First-principles data

According to r2SCAN+U, CuNi₂O₃ (C2/c, no. 15) (remark: not an altermagnet) has a spin polarisation of the current along its most favourable direction of 0.00 %, a largest altermagnetic splitting between spin-up and spin-down bands of 0.00 eV and an average altermagnetic (AM) splitting of opposite-spin bands of 0.000 eV. At the r2SCAN level, scottyite (BaCu₂Si₂O₇) shows a spin polarisation of the current along its most favourable direction of 0.00 %, a largest altermagnetic splitting between spin-up and spin-down bands of 0.00 eV, an average altermagnetic (AM) splitting of opposite-spin bands of 0.000 eV and an energy by which the lowest altermagnetic ordering is favored over its best non-AM competitor of -0.3 meV per magnetic atom. At the r2SCAN level, FeAlB (I4₁/amd, no. 141) (remark: not an altermagnet) shows a spin polarisation of the current along its most favourable direction of 0.00 %, a largest altermagnetic splitting between spin-up and spin-down bands of 0.00 eV and an average altermagnetic (AM) splitting of opposite-spin bands of 0.000 eV. According to r2SCAN+U, Mn-cordierite (Mn₂Al₄Si₅O₁₈) has a spin polarisation of the current along its most favourable direction of 0.00 %, a largest altermagnetic splitting between spin-up and spin-down bands of 0.00 eV, an average altermagnetic (AM) splitting of opposite-spin bands of 0.000 eV and an energy by which the lowest altermagnetic ordering is favored over its best non-AM competitor of -0.1 meV per magnetic atom. According to r2SCAN, MnScO3 (Cc) (remark: not an altermagnet) has a spin polarisation of the current along its most favourable direction of 0.00 %, a largest altermagnetic splitting between spin-up and spin-down bands of 0.00 eV and an average altermagnetic (AM) splitting of opposite-spin bands of 0.000 eV. At the r2SCAN+U level, V₂MoO₄ (P4₁22, no. 91) (remark: not an altermagnet) shows a spin polarisation of the current along its most favourable direction of 0.00 %, a largest altermagnetic splitting between spin-up and spin-down bands of 0.00 eV and an average altermagnetic (AM) splitting of opposite-spin bands of 0.000 eV. At the r2SCAN level, FeRu (P6₃/mmc, no. 194) (remark: not an altermagnet) shows a spin polarisation of the current along its most favourable direction of 0.00 %, a largest altermagnetic splitting between spin-up and spin-down bands of 0.00 eV and an average altermagnetic (AM) splitting of opposite-spin bands of 0.000 eV. According to r2SCAN, Cu₂P₂O₇ (Fdd2, no. 43) has a spin polarisation of the current along its most favourable direction of 0.00 %, a largest altermagnetic splitting between spin-up and spin-down bands of 0.00 eV, an average altermagnetic (AM) splitting of opposite-spin bands of 0.000 eV and an energy by which the lowest altermagnetic ordering is favored over its best non-AM competitor of -2.7 meV per magnetic atom. At the r2SCAN+rVV10 level, Cm₄CN (P4₁22, no. 91) (remark: not an altermagnet) shows a spin polarisation of the current along its most favourable direction of 0.00 %. According to r2SCAN+U, Fe₂MoO₆ (P4₂/mnm, no. 136) (remark: not an altermagnet) has a spin polarisation of the current along its most favourable direction of 0.00 %, a largest altermagnetic splitting between spin-up and spin-down bands of 0.00 eV and an average altermagnetic (AM) splitting of opposite-spin bands of 0.000 eV. According to r2SCAN+U, CoTeO₄ (P2₁/c, no. 14) (remark: not an altermagnet) has a spin polarisation of the current along its most favourable direction of 0.00 %, a largest altermagnetic splitting between spin-up and spin-down bands of 0.00 eV and an average altermagnetic (AM) splitting of opposite-spin bands of 0.000 eV. At the r2SCAN level, Fe2AsN (P4/mmm) (remark: not an altermagnet) shows a spin polarisation of the current along its most favourable direction of 0.00 %, a largest altermagnetic splitting between spin-up and spin-down bands of 0.00 eV and an average altermagnetic (AM) splitting of opposite-spin bands of 0.000 eV.